First-principles data

W(CO)6 adsorbed on a full inhibitor layer of aniline (bound by aniline + OH* → C6H6N* + H2O; 4.5 per nm²), less one molecule per cell, on amorphous Al2O3 surface bearing 7.2 OH groups per nm² (1.11 nm² supercell, gas pressure 10 Pa) was studied in transition-state theory on optB88-vdW//r2SCAN+rVV10 (remark: not checked against measurements; one patch of a glass that a learned potential made; the slab has a lower form; with estimated vibrations), where its common logarithm of the fraction of sites occupied by the intact molecule at equilibrium at 250 °C, disregarding reactions equals -7.5. Within DFT (PBEsol), wurtzite AlN with 8.33% Zn and 4.17% V on the cation sublattice (single-domain, fully relaxed Al42Zn4V2N48 supercell, one special quasi-random structure) (remark: not checked against measurements) is found to have a C11 of 354 GPa, a C12 of 134 GPa, a C13 of 110 GPa, a C33 of 331 GPa and a C44 of 101 GPa.